First-principles data

When a Zn atom (with a share of the trapped electrons; neighbours O at 1.97, 2.06 and 2.09 Å; nearest metal In at 2.58 Å; 2.43 Å from the defect) at interstitial H (charge -1; as a hydroxyl; nearest metals Zn at 2.4 Å, Zn at 2.5 Å, Zn at 2.7 Å, In at 3.2 Å and Ga at 3.3 Å) in low-density a-InGaZnO4 (ρ = 5.53 g/cm³) is calculated with HSE06 ΔSCF on r²SCAN geometries (remark: not checked against measurements; a learned potential made the glass; it may ionize in a larger cell; metals trap two of the electrons, and in HSE06 such forms are almost never as stable as charge +1; includes a lasting rearrangement of the glass; without the cell's charged background, about 0.2 eV higher per unit of positive charge), the Zn 2p chemical shift in binding energy, referenced to the average of all Zn sites in the defect-free film is -0.23 eV.